Calculated properties

## baddeleyite-type HfO2, Li interstitial adjacent to Ba replacing Hf (Li_i–Ba_Hf), in its lowest form at each charge
HSE06 results
remark: not checked against measurements
defect relaxation volume in charge state -1 at E_F = E_VBM: 25.2 Å³
defect relaxation volume in charge state -1 at E_F = E_CBM: 25.1 Å³
rate of change of the formation energy with equibiaxial tensile strain in (001), charge -1, Fermi level at the top of the valence band: -400 meV/%
formation energy strain slope, uniaxial tension ∥ [100], q = -1, E_F − E_VBM = 0: -186 meV/%

## α-quartz SiO2, Li interstitial adjacent to Mg replacing Si (Li_i–Mg_Si), in its lowest form at each charge
HSEsol results
remark: not checked against measurements
Ω_rel at q = 0: 25.0 Å³

## wurtzite GaN [P63mc], Li on Ga's site next to interstitial Li, in its lowest form at each charge
DD-r2SCAN results
remark: not checked against measurements
defect relaxation volume in charge state -1 at E_F = E_VBM: 3.9 Å³
defect relaxation volume in charge state -1 at E_F = E_CBM: -2.2 Å³
rate of change of the formation energy with equibiaxial tensile strain in (001), charge -1, Fermi level at the top of the valence band: -81 meV/%
dE_f/dε for uniaxial stress ∥ [100] (ε > 0 in tension, q = -1, E_F = E_VBM, min. over orientations): -37 meV/%
max ∂E_form/∂ε for [100] uniaxial stress, tension positive, maximum taken over orientations, charge state q = -1, ε_F = VBM: -9 meV/%